{"compound": "Ru2Co3 (110)", "space_group": "Immm", "system": "t_film = 8.4 Å", "method": "r2SCAN+rVV10", "electronic density of states near the Fermi level (within about 0.2 eV) [states/eV per atom]": 0.755, "near-E_F spin polarization [%]": -25.77, "largest on-site spin moment [μ_B]": 2.031}
{"compound": "ordered Hf0.75Zr0.25C (110)", "space_group": "P4/mmm", "system": "t_film = 4.6 Å", "method": "HISS", "electronic density of states near the Fermi level (within about 0.2 eV) [states/eV per atom]": 0.056}
{"compound": "Sc3PdAl3Si2 (10-10)", "space_group": "P-62m", "system": "t_film = 11.4 Å", "method": "DFT (r2SCAN)", "electronic density of states near the Fermi level (within about 0.2 eV) [states/eV per atom]": 0.283}
{"compound": "ZnGa4Al5", "space_group": "P2/m", "system": "(110) surface, 6.1 Å film", "method": "hybrid DFT (HSE06)", "remark": "doubtful", "electronic density of states near the Fermi level (within about 0.2 eV) [states/eV per atom]": 0.352}
{"compound": "GaSb", "space_group": "R-3m", "method": "DFT-LDA", "electronic density of states near the Fermi level (within about 0.2 eV) [states/eV per atom]": 0.039}
{"compound": "purple plague (AuAl2)", "system": "(311) surface plane, t_film = 16.3 Å", "method": "vdW-DF2", "electronic density of states near the Fermi level (within about 0.2 eV) [states/eV per atom]": 0.414}
{"compound": "Nb2Ni7 (001)", "space_group": "C2/m", "system": "t_film = 17.6 Å", "method": "DFT (PBEsol)", "electronic density of states near the Fermi level (within about 0.2 eV) [states/eV per atom]": 0.883}
{"compound": "Mo2VS3Se3", "space_group": "Cm", "method": "r2SCAN+D3(BJ)", "electronic density of states near the Fermi level (within about 0.2 eV) [states/eV per atom]": 0.372}
{"compound": "LaAgGa2Al (100)", "space_group": "I-4m2", "system": "t_film = 6.4 Å", "method": "DFT (r2SCAN)", "electronic density of states near the Fermi level (within about 0.2 eV) [states/eV per atom]": 0.487}
{"compound": "Ta2Se", "space_group": "P4/nmm", "system": "freestanding sheet, number of layers: 1", "method": "r2SCAN+D3(BJ)+SOC", "electronic density of states near the Fermi level (within about 0.2 eV) [states/eV per atom]": 0.644}
{"compound": "MgHf4InN2", "space_group": "P-6m2", "method": "MVS", "electronic density of states near the Fermi level (within about 0.2 eV) [states/eV per atom]": 0.389}
{"compound": "Ir2NiGe4 (110)", "space_group": "C2/m", "system": "t_film = 10.1 Å", "method": "BEEF-vdW", "electronic density of states near the Fermi level (within about 0.2 eV) [states/eV per atom]": 0.480}
{"compound": "Mg2RhAl3 (10-10)", "space_group": "P63/mmc", "system": "t_film = 4.5 Å", "method": "hybrid DFT (HSE06)", "electronic density of states near the Fermi level (within about 0.2 eV) [states/eV per atom]": 0.421}
{"compound": "ScPtPdIn (110)", "space_group": "F-43m", "system": "t_film = 4.6 Å", "method": "HISS+SOC", "remark": "doubtful", "electronic density of states near the Fermi level (within about 0.2 eV) [states/eV per atom]": 0.389}
{"compound": "Fe2Zr3Si4", "system": "(010) film, about 8 Å thick (on the ordered crystal's own axes), with Co for the outermost Fe", "method": "hybrid DFT (HSE06)", "electronic density of states near the Fermi level (within about 0.2 eV) [states/eV per atom]": 0.285, "near-E_F spin polarization [%]": -2.61, "largest on-site spin moment [μ_B]": 2.268}
{"compound": "Y2ZnIn", "system": "(110)-oriented slab, roughly 8 angstroms thick", "method": "vdW-DF3-opt2", "remark": "doubtful", "electronic density of states near the Fermi level (within about 0.2 eV) [states/eV per atom]": 0.883}
{"compound": "IrSnSe4", "space_group": "C2/m", "method": "HSE06+D3(BJ)", "electronic density of states near the Fermi level (within about 0.2 eV) [states/eV per atom]": 0.454}
{"compound": "Sr2PdZn", "space_group": "R3m", "method": "r2SCAN+SOC", "electronic density of states near the Fermi level (within about 0.2 eV) [states/eV per atom]": 0.585}
{"compound": "Sc2SnO2 (100)", "space_group": "I4/mmm", "system": "t_film = 5.3 Å", "method": "DFT (r2SCAN)", "electronic density of states near the Fermi level (within about 0.2 eV) [states/eV per atom]": 0.399}
{"compound": "La5YIn6 (010)", "space_group": "Immm", "system": "t_film = 7.7 Å", "method": "hybrid DFT (HSE06)", "electronic density of states near the Fermi level (within about 0.2 eV) [states/eV per atom]": 0.560}
{"compound": "LaYAgCu", "system": "(110)-oriented slab, approx. thickness 8 Å, Cd instead of the outermost Ag", "method": "hybrid DFT (HSE06)", "remark": "doubtful", "electronic density of states near the Fermi level (within about 0.2 eV) [states/eV per atom]": 0.708}
{"compound": "Ti3Fe2Ga", "space_group": "P4/mmm", "method": "DFT (r2SCAN)", "electronic density of states near the Fermi level (within about 0.2 eV) [states/eV per atom]": 0.542}
{"compound": "LaNiGe2 (001)", "space_group": "Cmcm", "system": "t_film = 6.3 Å", "method": "SG4", "electronic density of states near the Fermi level (within about 0.2 eV) [states/eV per atom]": 0.855}
{"compound": "CaPtAl", "system": "(10-10) film, about 12 Å thick (on the ordered crystal's own axes)", "method": "DFT (PBEsol)", "remark": "doubtful", "electronic density of states near the Fermi level (within about 0.2 eV) [states/eV per atom]": 0.488}
{"compound": "Ru2Ir3Co2 (100)", "space_group": "C2/m", "system": "t_film = 4.3 Å", "method": "r2SCAN+rVV10", "electronic density of states near the Fermi level (within about 0.2 eV) [states/eV per atom]": 1.138, "near-E_F spin polarization [%]": -5.13, "largest on-site spin moment [μ_B]": 2.133}
{"compound": "AgSn5 (100)", "space_group": "Cmmm", "system": "t_film = 7.5 Å", "method": "DFT (r2SCAN)", "remark": "doubtful", "electronic density of states near the Fermi level (within about 0.2 eV) [states/eV per atom]": 0.426}
{"compound": "Ni4Zn (10-11)", "space_group": "R-3m", "system": "t_film = 4.3 Å", "method": "HISS", "remark": "doubtful: the cells may be in different spin or electronic states, so their differences needn't come from the stated change", "electronic density of states near the Fermi level (within about 0.2 eV) [states/eV per atom]": 0.253, "near-E_F spin polarization [%]": -6.65, "largest on-site spin moment [μ_B]": 0.988}
{"compound": "LaYAu4", "system": "(101)-oriented slab, roughly 10 angstroms thick", "method": "DFT (r2SCAN)", "remark": "doubtful", "electronic density of states near the Fermi level (within about 0.2 eV) [states/eV per atom]": 0.493}
{"compound": "RuCo2PtAl4", "space_group": "R-3m", "method": "hybrid DFT (HSE06)", "electronic density of states near the Fermi level (within about 0.2 eV) [states/eV per atom]": 0.270}
{"compound": "Sc3GaO (110)", "space_group": "Cmcm", "system": "t_film = 12.7 Å", "method": "r2SCAN+D3(BJ)-ATM", "electronic density of states near the Fermi level (within about 0.2 eV) [states/eV per atom]": 0.751}
{"compound": "B2 CaPd", "method": "vdW-DF-cx", "electronic density of states near the Fermi level (within about 0.2 eV) [states/eV per atom]": 0.389}
{"compound": "RhAl8 (100)", "space_group": "I4/mmm", "system": "t_film = 8.4 Å", "method": "DFT (r2SCAN)", "electronic density of states near the Fermi level (within about 0.2 eV) [states/eV per atom]": 0.360}